Simulation summary

Task: estimate the r2SCAN+rVV10//rev-vdW-DF2 result for CH3NH2* on Si-terminated CoSi2(111) (remark: the same calculation in rev-vdW-DF2 missed its lab check on binding energies).
Answer: Gibbs adsorption energy within the harmonic approximation at 200 °C and 10 Pa -0.12 eV, Gibbs adsorption energy within the harmonic approximation at 300 °C and 10 Pa 0.12 eV and Gibbs adsorption energy within the harmonic approximation at 400 °C and 10 Pa 0.36 eV

Task: estimate the r2SCAN+rVV10 result for initially unpassivated aluminum (111) surface with nitrogen adsorbed to an areal density of 14.5 atoms/nm² (A = 0.83 nm² per surface cell) (remark: a rebuilt layer, which a real surface needn't reach).
Answer: initial mean Bader charge on lifted surface Al with 3 bonds to added N 0.01 e, mean Bader charge on the modified surface, lifted Al bonded to 3 added N 2.47 e, initial (pre-modification) average length of the surviving Al–Al back bonds of a lifted surface Al that gains 3 N from the added atoms 2.820 angstrom and mean Al–Al back-bond length after modification (intact bonds, lifted surface Al bound to 3 added N) 3.042 angstrom